{"formula": "Mg2CdP2", "sg": "P3m1", "xc": "r²SCANh", "calculated smallest direct gap [eV]": 1.965}